DFT results

r2SCAN run on hexagonal AlIrLu (space group P-62m), (10-10) face, 17.9 Å film finished: surface energy per unit area = 1.7 J m-2
PBEsol run on Ba4Bi2S (space group C2/m), (010) surface, 9.6 Å film finished: surface energy per unit area = 0.6 J m-2
MACE-MPA-0+D3(BJ) (machine-learned potential) run on monoclinic Li₂TeS₃ (space group P2₁/c), (001) face, 7.7 Å film finished: surface energy per unit area = 0.4 J m-2
HSE06 run on trigonal In₂AuNiPd (space group P3m1), (11-20) face, 8.7 Å film (remark: doubtful: it includes the strain energy of another functional's geometry) finished: surface energy per unit area = 1.0 J m-2
MACE-MPA-0 (machine-learned potential) run on monoclinic NbInSr₂O₆ (space group P2₁/c), (010) face, 11.5 Å film finished: surface energy per unit area = 1.0 J m-2
EAM (force field) run on trigonal Ni₃Pt₂Co (space group P3m1), (11-20) face, 5.3 Å film finished: surface energy per unit area = 2.4 J m-2
AM05 run on rhombohedral Ga₄HgAs₄S (space group R3m), (11-20) face, 8.0 Å film (remark: doubtful: it includes the strain energy of another functional's geometry) finished: surface energy per unit area = 0.5 J m-2
LDA run on hexagonal Ta₂Zr (space group P6₃/mmc), (10-10) face, 14.4 Å film (remark: doubtful: it includes the strain energy of another functional's geometry) finished: surface energy per unit area = 2.4 J m-2
r2SCAN run on LaYBC2 (space group I4mm), (100) surface, 9.4 Å film (remark: doubtful: the cell's symmetry or starting geometry may have kept it from a lower structure) finished: surface energy per unit area = 1.5 J m-2
PBEsol run on cubic Au₁₂Ge (space group Im-3), (001) face, 3.8 Å film finished: surface energy per unit area = 1.1 J m-2
LDA run on tetragonal Cd₄MgSe₅ (space group I-4), (100) face, 4.8 Å film (remark: doubtful: it includes the strain energy of another functional's geometry) finished: surface energy per unit area = 0.7 J m-2
PBEsol run on ZrCoCu2 (space group I4/mmm), (100) surface, 7.2 Å film finished: surface energy per unit area = 2.3 J m-2
LDA run on rhombohedral Zr₃C₂ (space group R-3m), (11-20) face, 5.0 Å film (remark: doubtful: it includes the strain energy of another functional's geometry) finished: surface energy per unit area = 2.9 J m-2
PBEsol run on hexagonal Co₃Ti (space group P6₃/mmc), (0001) face, 10.3 Å film finished: surface energy per unit area = 2.6 J m-2
r2SCAN run on ReB2-type RuB₂, (10-10) face, 7.5 Å film finished: surface energy per unit area = 2.3 J m-2
r2SCAN run on Y5Te (space group P4/mmm), (110) surface, 8.0 Å film finished: surface energy per unit area = 0.9 J m-2
PBEsol run on U2SbN2 (space group I4/mmm), (101) surface, 7.3 Å film finished: surface energy per unit area = 1.4 J m-2
PBEsol run on CdSnCl6 (space group R-3), (10-10) surface, 9.0 Å film finished: surface energy per unit area = 0.1 J m-2
r2SCAN+rVV10 run on hexagonal Hf₄SbAs₂P (space group P-6m2), (11-20) face, 3.8 Å film (remark: doubtful: it includes the strain energy of another functional's geometry) finished: surface energy per unit area = 1.2 J m-2
SevenNet-l3i5 (machine-learned potential) run on orthorhombic CuPt₂ (space group Cmcm), (001) face, 9.7 Å film finished: surface energy per unit area = 1.4 J m-2
PET-OMAD-S (machine-learned potential) run on cubic AlW (space group Fd-3m), (001) face, 10.9 Å film finished: surface energy per unit area = 2.6 J m-2
HSE06 run on monoclinic Tl₂CaBr₄ (space group C2/m), (100) face, 12.2 Å film finished: surface energy per unit area = 0.1 J m-2
r2SCAN run on tetragonal GaZnIr₂ (space group P4/mmm), (110) face, 10.6 Å film finished: surface energy per unit area = 2.0 J m-2
r2SCAN run on YScAs (space group P4/nmm), (100) surface, 8.1 Å film finished: surface energy per unit area = 1.3 J m-2
HSE06 run on orthorhombic Al₅PAsSb₃ (space group Imm2), (010) face, 6.3 Å film finished: surface energy per unit area = 0.7 J m-2
HSE06 run on orthorhombic MoZr₂Si₆ (space group C222), (001) face, 6.7 Å film (remark: doubtful: it includes the strain energy of another functional's geometry) finished: surface energy per unit area = 1.9 J m-2
HSE06 run on rhombohedral Ni₇W₆ (space group R-3m), (10-11) face, 4.0 Å film (remark: doubtful: it includes the strain energy of another functional's geometry) finished: surface energy per unit area = 3.1 J m-2
HSE06 run on TiIrGe (space group Pnma), (001) surface, 7.3 Å film (remark: doubtful: it includes the strain energy of another functional's geometry) finished: surface energy per unit area = 2.3 J m-2
HSE03+SOC run on monoclinic Mo₃W₂Nb₂ (space group C2/m), (100) face, 9.9 Å film (remark: doubtful: it includes the strain energy of another functional's geometry) finished: surface energy per unit area = 3.4 J m-2
PBEsol run on monoclinic Sn₂Ge₃Te₅ (space group Cm), (010) face, 8.5 Å film finished: surface energy per unit area = 0.3 J m-2
HSE06 run on monoclinic HgRbSbSe₃ (space group P2₁/c), (001) face, 4.2 Å film finished: surface energy per unit area = 0.1 J m-2
MACE-MPA-0 (machine-learned potential) run on Zr2Zn3 (space group Cmcm), (001) surface, 6.3 Å film finished: surface energy per unit area = 1.5 J m-2